Calculated properties

At the r²SCAN ΔSCF level, Ga on Mg's site next to a vacancy of O in MgO (Fm-3m) (charge -1, atom: Mg with 5 O at 2.10 to 2.14 Å, 2.1 Å from the defect) (remark: such values missed their lab check, which had only other elements; the frozen core may make Mg's shifts 10 to 20% too large) shows a Mg 2p BE shift due to initial-state effects, relative to the perfect lattice of -0.52 eV.